Calculated properties

SevenNet-l3i5 (machine-learned potential) predicts that triclinic ordered ZnSn0.5Si0.5As1.5P0.5 [P1] has an average volume per atom of 23.5 Å³ per atom.

PBEsol gives tetragonal Ta4AlW5 [P4/mmm] (biaxially strained by +1% in the (001) plane) an average volume per atom of 16.5 Å³ per atom.

PET-MAD-S 1.6 (machine-learned potential) predicts that triclinic LuO2 [P-1] (using the LaO2 cell parameters) (remark: doubtful: a control may not isolate what it is meant to, or may not be quite as described) has a frequency of the lowest Γ-point optical mode (negative values denote imaginary frequencies) of -91.84 1/cm.

PET-OMAD-S (machine-learned potential) predicts that tetragonal B2NP [I-42d] (ε_[100] = +2%, uniaxial) has a strain energy of 4.356 meV per atom and a tension-positive uniaxial stress of 8.389 GPa.

r2SCAN+rVV10 gives orthorhombic Ti4AuAg [Cmmm] an average volume per atom of 16.8 Å³ per atom.

HISS gives tetragonal Ti2Mg [I4/mmm] an average volume per atom of 18.7 Å³ per atom.

LDA predicts that BeHgZnS3 [P3m1] has an average volume per atom of 18.7 Å³ per atom.

Stillinger-Weber (force field) predicts that trigonal ordered Cd0.5Zn0.5S0.5Se0.5 [P3m1] (biaxially strained by -1.6% in the (0001) plane) has a strain energy of 5.185 meV per atom and a mean in-plane stress σ∥ (positive = tensile) of -2.186 GPa.

PBEsol gives monoclinic Rb2YScSe3S [Pm] an ε(0) of 14.1.

r2SCAN predicts that Ga2SeS2 [Cm] has a calculated VBM–CBM gap of 1.26 eV.

HSE12s gives tetragonal CaAuHg3 [I4mm] (remark: without LO-TO splitting) a highest Γ-point phonon frequency of 134 1/cm.

PBEsol gives tetragonal AgAu [P4/nmm] a density ρ of 15.06 g/cm³, an average nearest-neighbor distance ⟨dNN⟩ of 2.859 Å, a unit-cell edge length a of 2.893 Å, a c of 8.032 Å and an Au-site bond length averaged over the 12 nearest neighbours of 2.880 Å.

r2SCAN+SOC predicts that W6IrAl [Pm-3] has a calculated VBM–CBM gap of 0.00 eV.

r2SCAN+D3(BJ) gives trigonal As5P3 [P3m1] (remark: without LO-TO splitting) a highest Γ-point phonon frequency of 405 1/cm.

PBEsol predicts that tetragonal ordered InAs0.2Sb0.8 [I-4] has a K0 of 45 GPa.

PBEsol gives Al2S3 [Cc] an average volume per atom of 21.2 Å³ per atom.

PBEsol gives monoclinic ordered Sn0.5Ge0.5Si4C [Cm] an average volume per atom of 17.6 Å³ per atom.

PBEsol predicts that tetragonal Ca3MgCu2 [P4/mmm] (biaxially strained by +1% in the (100) plane) has a frequency of the lowest Γ-point optical mode (negative values denote imaginary frequencies) of 69.06 1/cm.

r2SCAN+SOC gives orthorhombic CsIn3Br4 [Cmmm] an average volume per atom of 39.5 Å³ per atom.

HSE06 predicts that Cs2RbAlF6 [Fm-3m] has a calculated VBM–CBM gap of 8.91 eV.

DD-RSH-CAM predicts that cubic MnTiF6 (manganese hexafluorotitanate) [Fm-3m] (ε_[111] = +2%, uniaxial) has a maximum spin magnetic moment on a single atom of 4.572 Bohr magnetons.

PBEsol predicts that MgRuO4 [P2/c] has a K0 of 143 GPa.

HSE03 gives orthorhombic GeSi5 [Imm2] a calculated smallest direct gap of 1.466 eV.

r2SCAN+D3(BJ) gives monoclinic InGa5Se5S [Cm] (1 GPa) (remark: without LO-TO splitting) a highest Γ-point phonon frequency of 336 1/cm.

HSE06 predicts that trigonal MoSiGe [P3212] (biaxially strained by +1.5% in the (0001) plane) has a frequency of the lowest Γ-point optical mode (negative values denote imaginary frequencies) of 153.2 1/cm.

HSE06 gives orthorhombic V2MoCr [Immm] an average volume per atom of 13.0 Å³ per atom.

Tersoff (force field) predicts that 2H-silicon carbide [P63mc] (biaxially strained by +1.5% in the (11-20) plane) has a strain energy of 7.899 meV per atom and a mean in-plane stress σ∥ (positive = tensile) of 8.144 GPa.

HSE06+D3(BJ) gives rhombohedral AlSiS [R-3m] (biaxially strained by +1.5% in the (0001) plane) a calculated VBM–CBM gap of 1.86 eV.

rVV10 gives monoclinic Te4O4SeS3 [Cm] a CBM effective mass of 0.26 m_0.

PET-OMAD-S (machine-learned potential) predicts that Cd4SnSe3Te2 [R3m] has a c44 of 30.84 GPa, a Poisson's ratio (Hill) of 0.319, a polycrystalline longitudinal sound velocity of 3.528 km/s, a polycrystalline shear wave velocity of 1.817 km/s and an elastic-constant Debye temperature TD of 207.4 K.

rev-vdW-DF2 predicts that tetragonal FePt2Ni [P4/mmm] (ε_[001] = -0.75%, uniaxial) has an average volume per atom of 13.5 Å³ per atom.

r2SCAN predicts that rhombohedral ordered Mg0.5Cd0.5O [R3m] (8 GPa) (remark: without LO-TO splitting) has a highest Γ-point phonon frequency of 628 1/cm.